First-principles data

When sulfur-site bromine (next to 3 Sn) in SnHfS2Se2 in C2/m, monoclinic (1 of 8 replaced) is calculated with HSE06+D3(BJ), the computed widest gap in the density of states around EF is 1.180 eV and the computed HOMO-LUMO gap is 0.000 eV.